Computed values

r2SCAN+rVV10 gives C<sub>2</sub>S<sub>4</sub>O<sub>6</sub>F<sub>4</sub> (space group P2<sub>1</sub>/c, #14) a formation energy of -0.83 eV atom⁻¹.
r2SCAN meta-GGA gives U2N3 (space group P-3m1) a formation energy of -1.64 eV atom⁻¹. In the lab, U2N3 (Ia-3) shows a formation enthalpy of -169 kcal/mol, or -1.47 eV/atom (298 K).
r2SCAN meta-GGA gives Hf<sub>2</sub>P (hafnium phosphide) (space group I4/mcm, #140) a formation energy of -1.04 eV atom⁻¹.
r2SCAN meta-GGA gives Er2CoAl3 (space group P63/mmc) a formation energy of -0.51 eV atom⁻¹.